Computed values

B2GP-PLYP-D3(BJ)//ωB97X-D3(BJ) run on the gas-phase dissociation BMe2(NCO) → BMe2 + NCO (remark: not checked against measurements) finished: bond dissociation energy at 0 K = 5.93 eV
r2SCAN-D4//ωB97X-D3(BJ) run on gas-phase Hf(OH)2 fragmentation yielding Hf(OH) and OH (remark: not checked against measurements) finished: bond dissociation energy at 0 K = 5.36 eV